clean Si(001)-2×1, band of the bend of GeH bonded to Ge and two Si (2 modes per cell) at the reacting site after the step SiH2Cl2(g) → SiHCl2* + H* (at the two atoms of one dimer (bare Ge and bare Ge)), 2.4 nm² cell
functional: r²SCAN+rVV10
remark: the product may have lower forms
intensity-weighted band centre (harmonic): 565 cm-1
harmonic frequency with H replaced by D: 403 cm-1

α-cristobalite SiO2(101) with 4.9 single silanols per nm², band of the rock of CH3 bonded to N (mixed with the rock of CH3 bonded to C; rock of CH2 bonded to C and N; the higher in wavenumber of 2 such; 3 modes per cell) at the reacting site after the step O-H* + Hf(NEtMe)4 → O-Hf(NEtMe)3* + HNEtMe, 1.6 nm² cell
functional: r²SCAN+rVV10
remark: such values missed their lab check in r2SCAN+rVV10; the product may have lower forms
intensity-weighted band centre (harmonic): 1242 cm-1
harmonic frequency with H replaced by D: 1118 cm-1